| Formula | Space group | Case | Method | Remark | Result |
|---|---|---|---|---|---|
| O vacancy with added NH near the interface of amorphous SiO$_{2}$ on amorphous InGaZnO$_{4}$ | - | 5.6 Å into the amorphous SiO2 from interface 1 | hybrid DFT (HSE06) | one site in one model | total spin magnetization in charge state +2 0.00 μB |
| bare W(110) | - | reaction [C2H3O2]* + HfCp(NMe2)3 → NMe2* + [C2H3O2]Hf(C5H5)(NMe2)2* (HfCp(NMe2)3 = (cyclopentadienyl)tris(dimethylamido)hafnium) at a full inhibitor layer of acetic acid (bound by AcOH → C2H3O2* + ½ H2; 7.4 per nm²), less one molecule per cell,, 1.48 nm² cell, gas at 10 Pa | transition-state theory on rev-vdW-DF2//r2SCAN+rVV10 | not checked against measurements; from a constrained structure, not a true saddle; the final products' energy is unknown; with estimated vibrations | log10 of the net rate per site in s⁻¹ at 150 °C, for this reaction in the absence of competing ones -81.1; log10 of the net rate per site in s⁻¹ at 250 °C, for this reaction in the absence of competing ones -67.0; log10 of the net rate per site in s⁻¹ at 350 °C, for this reaction in the absence of competing ones -57.3 |
| anatase TiO2 | I41/amd | Fe on Ti's site, charge +2, spin 2, about Cs symmetry, nucleus: O with 3 Ti at 1.91 to 2.00 Å, 4.28 Å from the atom with the most spin, mean of 2 alike | r2SCAN on HSE06 geometries | a lower, rearranged state exists | e²qQ/h for ¹⁷O -0.94 MHz; local spin population from Voronoi analysis 0.035 electrons |
| product complex of the gas-phase reaction Si(CH3)3(NHSi(CH3)3) + Si(OH)(OSiH3)3 → Si(CH3)3(OSi(OSiH3)3) + Si(CH3)3(NH2) | - | singlet; second reactant: a molecular model of a lone silanol; surface modeled: silica | PBE0-D3(BJ)//ωB97X-D3(BJ) | not checked against measurements | ΔH(298 K) relative to separated reactants -90.5 kJ/mol |
| amorphous In2O3 | - | In atom (with a share of the trapped electrons; neighbours O at 2.06, 2.07, 2.19 and 2.23 Å; nearest metal In at 2.99 Å; 3.21 Å from the defect) at interstitial H (charge -1; as a hydroxyl; nearest metals In at 2.6 Å, In at 2.7 Å, In at 2.7 Å, In at 3.2 Å and In at 3.2 Å) | HSE06 on r2SCAN geometries | such values missed their lab check, which had only other elements; a learned potential made the glass; it may ionize in a larger cell; metals trap two of the electrons, and in HSE06 such forms are almost never as stable as charge +1; includes a lasting rearrangement of the glass | quadrupole coupling constant C_Q of ¹¹⁵In -230 MHz; EFG tensor asymmetry 0.55 |
| amorphous InGaZnO$_{4}$ | - | O atom (neighbours Ga at 1.89 Å (which has 4 O), In at 2.12 Å (6 O), Zn at 2.17 Å (4 O), In at 2.19 Å (5 O); 2.78 Å from the defect) at an O vacancy (charge 0; the missing O was bonded to 1 In, 1 Ga and 2 Zn; nearest metals In at 1.7 Å, Zn at 1.9 Å, Zn at 2.1 Å, Ga at 2.6 Å and In at 3.3 Å), 1 eV broadening, energy scale calibrated to ZnO's measured peak | r2SCAN with half a core hole | not checked against measurements; a learned potential made the glass | O K-edge absorption intensity at the top of peak 1 of 2 (as a cross section) 1.36 Mb; O K-edge XAS peak cross-section (peak 2 of 2) 0.82 Mb |
| CoSi | P213 | free-standing 2.41 nm thick (100) film, 44 atomic layers, both faces Co/Si-terminated and cut 0.87 Å above the next Co/Si layer | RPBE on rescaled r2SCAN geometries | functionals differ widely on its moments | highest atom-resolved magnetic moment 0.25 μB; minimum local magnetic moment (negative if antiparallel to the largest) -0.02 μB; net magnetic moment per 44-atom cell (sum of atomic moments) 1.04 μB |
| Al$_{4}$Ca | I4/mmm | Cl$_\text{i}$ | DFT-PBEsol | not checked against measurements; a host atom left its site as it relaxed; may depend on the cell's size | formation energy above that of the most favorable Cl site, at the Al-rich extreme where the formation energy of a native defect falls to zero 1.24 eV; formation energy above that of the most favorable Cl site, at the Ca-rich extreme where the formation energy of a native defect falls to zero 1.02 eV; ΔE$_{f}$ relative to the most stable Cl site (midpoint chemical potentials) 0.76 eV |